Calculated properties

Q: What does PBEsol Born charges give for the cell's unreacted Si-H bonds (5, held in place) around the step Si-H* + Si(nPr)Cl3 → Si-Si(nPr)Cl2* + HCl on H-terminated Si(100)-(2×1) (one H per dimer atom) (1.2 nm² cell) (remark: not checked against measurements; the product may have lower forms; rough, from few k-points)?
A: The total IR int. of their str. modes (after step, out-of-plane E-field) is 40 km/mol.